a single Cl-for-O substitution in amorphous-phase InGaZnO₄ (nearest neighbors of the original O atom: Ga (1.90 Å), Zn (2.13 Å), In (2.18 Å), In (2.25 Å)) was studied in DD-PBE0 (remark: a learned potential made the glass; not checked against measurements; one site in one model; includes a lasting rearrangement of the glass), where its Fermi level, counted upwards from the conduction band minimum, at which the ion takes two electrons and parts into a neutral O vacancy and a distant ion (charge +1) equals 0.31 eV.